First-principles data

crystal	method	Te-O distance to the leaving ligand in the reactant [Å]	total Wiberg-Mayer bond order to the leaving ligand	relaxed force constant of the bond that breaks [N/m]	Bader charge on the leaving ligand in the reactant [e]	electronic dissociation energy to unrelaxed fragments [kJ/mol]
gas-phase reaction TeH(OH) → TeH + OH	PBE0-D3(BJ)	1.964	0.84	325	-0.55	278